According to r2SCAN+rVV10//rev-vdW-DF2, MoO₂Br₂(ads) → MoOBr₂(ads) + O(ads) on Mo(321) at a NH precoverage of 12.6 nm⁻² (surface cell area 1.11 nm²) (remark: the same calculation in rev-vdW-DF2 missed its lab check on clean surfaces' barriers; the barrier may be far too high, as the top wasn't joined to the reactant; no saddle, as the path falls straight to the products) has a maximum energy along the proposed reaction path, relative to the gas-phase reactant of -3.40 eV.

At the r2SCAN+rVV10//rev-vdW-DF2 level, the formation of 2 O* from surface-bound O₂ on the (0001) facet of Ru with CO already adsorbed at an areal density of 5.9 nm⁻² (surface cell area 1.02 nm²) (remark: the same calculation in rev-vdW-DF2 missed its lab check on clean surfaces' barriers; any barrier to entering the layer is left out; no saddle, as the path falls straight to the products) shows a maximum energy along the proposed reaction path, relative to the gas-phase reactant of -2.16 eV.